DFT results

C5H4N2O3S2 (P-1), -3.6% (001) biaxial strain, out-of-plane dimension fixed; rVV10; strain energy per atom: 8.114 meV per atom; half-trace of the in-plane stress tensor (compression negative): -3.745 GPa